- Ba5O4 (space group #87): r²SCAN+rVV10 magnetization M 0.0 μB per atom
- Ca2Y3Te4F2 (space group #164): r²SCAN+rVV10, from the optical spectrum ħω_p (Drude) 3.32 eV
- Gd2Cu2O5 (space group #55): r2SCAN mass density 8.23 g cm⁻³, energy above the lowest-energy combination of other phases 61 meV atom⁻¹, cohesive energy of the solid 5.69 eV atom⁻¹
- CuTiO3 (space group #2): r²SCAN+U lowest optical phonon frequency at Γ 125 1/cm
- NdCr19O48 (space group #146), temperature: 300: Boltzmann equation in r²SCAN+U (remark: without scattering by spins) r2SCAN+U BTE lattice thermal conductivity κ_lat at 300 K, averaged over x, y and z 1.02 W/m·K, smallest principal value of the lattice thermal conductivity tensor at 300 K from the Boltzmann transport equation with r²SCAN+U 0.91 W/m·K, lattice thermal conductivity anisotropy κ_max/κ_min at 300 K (r2SCAN+U, BTE) 1.18
- MnAlSi (space group #107): r2SCAN BTE-calculated LTC along the a axis at 300 K using r2SCAN 37.38 W/m·K, lattice thermal cond. κ_latt ∥ b (T = 300 K, r2SCAN, Boltzmann eq.) 37.38 W/m·K, lattice thermal conductivity along [001] at 300 K obtained by solving the BTE with r2SCAN force constants 32.17 W/m·K, mean free path above which phonons carry half of the heat at 300 K (Boltzmann transport, r²SCAN) 29.5 nm, Tr(κL)/3 of the isotopically pure material at 300 K (BTE, r2SCAN functional) 36.08 W/m·K, four-phonon scattering rate of heat-carrying phonons normalized to their total rate at 300 K (Boltzmann equation, r2SCAN functional) 5.0 %
- Sb(BO3)(TeO3) (space group #2): DD-RSH-CAM with spin-orbit coupling calculated band gap 5.5 eV
- ZrRuSe (space group F-43m): G0W0@r²SCAN G₀W₀ conduction-band complexity factor 0.8, G0W0 electron effective mass along the lightest direction 0.18 m_e, maximum eigenvalue of the G0W0 electron effective mass tensor 0.18 m_e, assured n-type complexity factor calculated with G0W0 0.8, assured G0W0 electron DOS effective mass 0.16 m_e
- Mn3CoB4 (space group #36): r2SCAN heat of formation -0.4 eV atom⁻¹
- pyrochlore Cd2Nb2O7: r2SCAN magnetization M 0.0 μB per atom
- Sc10MoN11 (space group #12): PBEsol volume per atom 11 Å³ per atom
- Cs2BiSb (space group #14): r²SCAN+rVV10 mass density 5.26 g cm⁻³, energy above the lowest-energy combination of other phases 2 meV atom⁻¹, cohesive energy of the solid 2.30 eV atom⁻¹
- Zr4Ni4GaGe2P (space group I-42m): r2SCAN volume per atom 16 Å³ per atom
- (110)-oriented ordered Hg0.5Cd0.5Te surface (space group #122): r2SCAN ionization potential (IP) 5.3 eV
- BaCuScS3 (space group #63): AMSET without the carriers' screening of phonons (r²SCAN's bands fitted to HSE06's, with spin-orbit coupling) electron mobility at 600 K (AMSET) 10 cm² V⁻¹ s⁻¹, AMSET power factor at 600 K and optimal electron doping 3.9 μW/(cm K²), S (AMSET, ne = 10¹⁹ cm⁻³, T = 600 K) -333 μV/K, zT_max (n-type, 600 K, assumed κ_lat) 0.19, μe (AMSET, 600 K, second-best axis) 7 cm² V⁻¹ s⁻¹, polar optical phonon scattering rate of electrons in the pure crystal at 600 K 271.7 per ps
- Zr2CoAs2 (space group #194): PBEsol (remark: the magnetic order is undecided) max. atomic moment 0.47 μ_B, magnetization 0.07 T, absolute value of the spin polarization at EF 29 %, energy of the lowest non-ferromagnetic order relative to the ferromagnetic state 1 meV per magnetic atom